Simulation summary

Task: estimate the PBEsol on r2SCAN geometries result for vacancy-assisted Os migration in Rh [Fm-3m] (on the Rh sublattice, in a pair with one Rh vacancy).
Answer: magnetic moment of Os (at the transition state) 0 μB

Task: estimate the DFT (r2SCAN) result for Os migration by the interstitial mechanism in ZrB2 [P6/mmm].
Answer: magnetic moment of Os (at the transition state) 0 μB, relaxation volume (at the transition state) 31.4 Å³, shortest Os-B distance (at the transition state) 1.82 Å and shortest Os-Zr distance (at the transition state) 2.37 Å